Simulation summary

the transition state for the gas-phase ligand-exchange reaction MoO(CH3)2Cl2 + Al(CH3)3 → MoO(CH3)3Cl + Al(CH3)2Cl (singlet path) was studied in ωB97X-V, where its absolute value of the imaginary frequency equals 77 1/cm and its Hirshfeld charge of the first reactant fragment equals 0.19 e.
Within ωB97X-D3(BJ), the transition state of the gas-phase ligand exchange Sb(N(CH3)2)3 + AlH3 → SbH(N(CH3)2)2 + AlH2(N(CH3)2) (singlet path) is found to have an absolute value of the imaginary frequency of 86 1/cm, a length of the extra antimony-aluminum bond connecting the two reaction partners of 2.96 Å, a Mayer bond order (MBO) of the additional Sb–Al bond linking the reactants of 0.21 and a Hirshfeld charge of the first reactant fragment of 0.10 e.
Within ωB97X-D3(BJ), the activated complex in the gas-phase protolytic reaction between Al(CH3)ClF and HF that yields AlClF2 and CH4 (singlet path) is found to have an absolute value of the imaginary frequency of 657 1/cm and a Hirshfeld charge of the first reactant fragment of -0.05 e.
Within ωB97X-D3(BJ), the activated complex in the gas-phase protolytic reaction between Ta(CH3O)4(OH) and H2O that yields Ta(CH3O)3(OH)2 and CH3OH (singlet path) is found to have an absolute value of the imaginary frequency of 851 1/cm and a Hirshfeld charge of the first reactant fragment of 0.00 e.